Simulation summary

Calculations on Li2PtAl3O6 (R-3m) (wavelength: 633, thickness: 10) with DFT (PBEsol) yield a mean absorption cross section per unit volume of a small sphere in water at wavelengths from 400 to 700 nm of 14.9 μm² per μm³, a mean absorption cross section per unit volume of a small sphere in water at wavelengths from 700 to 1350 nm of 19.4 μm² per μm³ and a mean interband contribution to Im ε between 800 and 2500 nm of 2.6.
With r2SCAN meta-GGA, we obtain for CuSeF (P-1) (wavelength: 633, thickness: 10) a mean absorption cross section per unit volume of a small sphere in water at wavelengths from 400 to 700 nm of 26.2 μm² per μm³, a mean absorption cross section per unit volume of a small sphere in water at wavelengths from 700 to 1350 nm of 16.0 μm² per μm³ and a mean interband contribution to Im ε between 800 and 2500 nm of 15.2.